GdOS (space group Cmce) by r2SCAN -> electron DOS effective mass 5.3 mₑ, effective DOS N_c (T = 300 K) 3e+20 per cm³, gap to the next-higher conduction band in the same spin channel 0.00 eV, hole eff. mass 0.69 mₑ, valence-band density-of-states effective mass 1.3 mₑ, effective valence band density of states (300 K) 3.9e+19 per cm³
C14H10ClP (space group P21) by r²SCAN+rVV10 -> electron DOS effective mass 3.7 mₑ, effective DOS N_c (T = 300 K) 1.8e+20 per cm³, splitting between the lowest and second-lowest conduction bands 0.01 eV, hole eff. mass 27 mₑ, valence-band density-of-states effective mass 12 mₑ, effective valence band density of states (300 K) 9.8e+20 per cm³